{"compound": "Y2Ga3Al3", "space_group": "R-3m", "system": "(10-11) surface, 10.4 Å film", "method": "GGA-PBEsol", "electronic DOS in a window of about ±0.2 eV centered on the Fermi energy [states/eV per atom]": 0.439}
{"compound": "L12 TiIr3", "space_group": "Pm-3m", "system": "Au substituting for Ir, 1 in 24", "method": "r²SCAN", "unit-cell parameter a [Å]": 3.858, "average of the 12 shortest interatomic distances from the doping site [Å]": 2.762, "volume change per atom [%]": 0.544}
{"compound": "hexagonal YIr5", "space_group": "P6/mmm", "method": "LDA", "remark": "doubtful: it includes the strain energy of another functional's geometry", "formation enthalpy [eV per atom]": -0.21}
{"compound": "rhombohedral HfZrGe2", "space_group": "R-3m", "method": "GGA-PBEsol", "electronic DOS in a window of about ±0.4 eV centered on the Fermi energy [states/eV per atom]": 0.269}